1. low-density a-InGaZnO4 model with ρ = 5.53 g·cm⁻³, O atom (neighbours Ga at 1.86 Å (which has 5 O), Zn at 2.08 Å (5 O), In at 2.25 Å (5 O); 3.36 Å from the defect) at an O vacancy holding one H (charge -1; as H on metal; the missing O was bonded to 3 In and 1 Ga; nearest metals Zn at 1.4 Å, In at 1.8 Å, In at 2.3 Å, Ga at 3.0 Å and Ga at 3.5 Å): HSE06 on r2SCAN geometries (remark: such values missed their lab check; a learned potential made the glass; metals trap two of the electrons, and in HSE06 such forms are almost never as stable as charge +1; includes a lasting rearrangement of the glass) ¹⁷O quadrupole coupling constant (C_Q) 5.28 MHz, electric field gradient asymmetry parameter 0.78